When a Ga atom (bonded to 4 O; 3.74 Å from the defect) at interstitial H (charge +1; as a hydroxyl; nearest metals Zn at 2.5 Å, Ga at 2.5 Å, Zn at 2.5 Å, Ga at 2.7 Å and Zn at 3.0 Å) in low-density amorphous structure of InGaZnO4 at 5.53 grams per cubic centimetre is calculated with HSE06 on r2SCAN geometries (remark: such values missed their lab check; a learned potential made the glass), the quadrupole coupling C_Q of ⁷¹Ga is 22.3 MHz.